Calculated properties

## triclinic AuNiTe (P1, #1)
r2SCAN+rVV10 results
density: 11.38 g cm⁻³
decomposition energy ΔE_d (compound minus competing phases): 49 meV/atom
cohesion energy: 3.83 eV per atom
D(E_F): 0.42 per eV per atom